Calculated properties

We ran ωB97M-V/SMD//B3LYP-D4 on Si-N hydrolysis in Si(OSiH3)(NH2)2-NHSiH3 (SiON cluster model, aqueous, H3PO4-assisted) (3 further explicit waters, etchant at 1 mol/L, associative path) (remark: this method missed its lab check; probably overstates the barrier, as another protonated group would leave first; ωB97M-V's Si-N barriers are far below those from measured etch rates) and found that its Gibbs energy barrier at 25 °C (largest rise from the reactants or any minimum reached first, even off the path) is 94.3 kJ/mol and its log10 of the Eyring rate per bond in s⁻¹ (25 °C, 1 mol/L of etchant) is -3.7.
When the reaction NiCl* → Ni* + Cl* on Al/Ni-terminated NiAl(110) precovered with 7.5 AlCl per nm² (0.94 nm² cell) is calculated with harmonic transition-state theory on rev-vdW-DF2 (remark: this method missed its lab check on clean surfaces' barriers; the layer rearranges into a higher form than its reference, and a lower one may exist; the barrier may be far too high, as the top wasn't joined to the reactant; no saddle, as the path falls straight to the products), the log10 of the forward rate constant in s⁻¹ (200 °C) is 4.4, the log10 of the forward rate constant in s⁻¹ (300 °C) is 5.7 and the log10 of the forward rate constant in s⁻¹ (400 °C) is 6.7.
When the gas-phase dissociation Ta(NEt2)⁻ → Ta + NEt2⁻ is calculated with ωB97M-V//ωB97X-D3(BJ) (remark: not checked against measurements; an atom's spin-orbit lowering may be too small), the dissociation energy at 0 K is 2.87 eV.
We ran transition-state theory on r²SCAN-D4//PBE0-D3(BJ) on the gas-phase reaction GeCl3(NEtMe) → GeCl3(NHMe) + C2H4 (remark: not checked against measurements) and found that its log10 of the high-pressure rate constant in s⁻¹ (200 °C) is -16.7, its log10 of the high-pressure rate constant in s⁻¹ (300 °C) is -11.4 and its log10 of the high-pressure rate constant in s⁻¹ (400 °C) is -7.7.